| Compound | Symmetry | System | Theory | Remark | Defect formation enthalpy ΔHf [eV] |
|---|---|---|---|---|---|
| ordered In0.375Ga0.625N | No. 6 | N(i) (q = 0), 32 atoms per supercell, pure elements as reference | DFT-LDA | doubtful: it includes the strain energy of another functional's geometry | 2.95 |
| Ag4Al3 | No. 160 | Ag(i) (q = 0), Al-rich environment, 28 atoms per supercell | HSE | doubtful: it includes the strain energy of another functional's geometry | 3.95 |
| Al7P4Sb3 | No. 146 | P(Sb) (q = 0), 42 atoms per supercell, pure elements as reference | MACE-MPA-0+D3(BJ) (machine-learned potential) | - | -0.94 |
| Ba2H3I | No. 164 | F(i) (q = 0), 24 atoms per supercell, pure elements as reference | r²SCAN | - | -2.99 |
| HfRh2Ga | No. 139 | V(Hf) (q = 0), 32 atoms per supercell, pure elements as reference | GGA-PBEsol | - | 3.75 |
| In4Al2N5As | No. 8 | V(Al) (q = 0) (4-fold site), 36 atoms per supercell, pure elements as reference | MS1 | doubtful: it includes the strain energy of another functional's geometry | 6.47 |
| RhCu2Al3 | No. 164 | N(i) (q = 0), 36 atoms per supercell, pure elements as reference | r2SCAN+D3(BJ) | - | 0.93 |
| V6WGe | No. 200 | v(W) (q = 0), 32 atoms per supercell, pure elements as reference | r²SCAN | - | 2.87 |
| Zr2Ta3Si4 | No. 14 | V(Si) (q = 0) (next to 1 Si, 5 Ta and 3 Zr), 36 atoms per supercell, pure elements as reference | GGA-PBEsol | - | 3.01 |
| Ba2AuO2Cl | R-3m | neutral Au vacancy, 42-atom cell, from the pure elements | mBEEF | doubtful: it includes the strain energy of another functional's geometry | 2.05 |
| BaMg7Al5 | No. 8 | V(Mg) (q = 0) (next to 6 Al, 1 Ba and 7 Mg), 26 atoms per supercell, pure elements as reference | r²SCAN | - | 1.01 |
| PdBiS | No. 198 | V(Pd) (q = 0), 24 atoms per supercell, pure elements as reference | rMS-RPBEl | doubtful: it includes the strain energy of another functional's geometry | 1.00 |
| CuIn | No. 87 | He(i) (q = 0), In-rich environment, 24 atoms per supercell | r2SCAN-L | doubtful: it includes the strain energy of another functional's geometry | 0.94 |
| ordered Ge2.5Si1.5C3 | No. 1 | Ge(i) (q = 0), 28 atoms per supercell, pure elements as reference | r²SCAN | - | 4.80 |
| ordered InTe0.5S0.5 | No. 31 | In(Te) (q = 0), 32 atoms per supercell, pure elements as reference | GGA-PBEsol | doubtful | 1.73 |
| Sc5Pd2As | No. 69 | Sc(i) (q = 0), 32 atoms per supercell, pure elements as reference | GGA-PBEsol | - | 2.83 |
| FePt2Ni | No. 123 | Fe(Pt) (q = 0), 32 atoms per supercell, pure elements as reference | PET-OMat-S (machine-learned potential) | - | 0.24 |
| FePt4PdP | No. 123 | Pt(Pd) (q = 0), 28 atoms per supercell, pure elements as reference | r²SCAN | not the ground state | -0.02 |
| CaTiP2O8 | C2/m | neutral P vacancy, 36-atom cell, from the pure elements | r2SCAN+D3(BJ)-ATM | doubtful: it includes the strain energy of another functional's geometry | 11.43 |
| MgPb7Se8 | No. 2 | V(Se) (q = 0) (site 2 of 4), 32 atoms per supercell, pure elements as reference | r²SCAN | - | 2.52 |
| Sr2FeNbO6 | No. 14 | Sr(Nb) (q = 0), 40 atoms per supercell, pure elements as reference | GGA-PBEsol | not the ground state; doubtful | 3.54 |
| Y2MnIr4Si3 | P-4m2 | neutral Y vacancy, 30-atom cell, from the pure elements | r²SCAN | not the ground state | 4.46 |
| TiNbCSn | No. 164 | Ti(Nb) (q = 0), 32 atoms per supercell, pure elements as reference | HSE | doubtful: it includes the strain energy of another functional's geometry | -0.61 |
| ordered Na0.5Li0.5YF4 | No. 63 | Li(i) (q = 0), 24 atoms per supercell, pure elements as reference | GGA-PBEsol | doubtful: two programs disagree under PBEsol | 1.31 |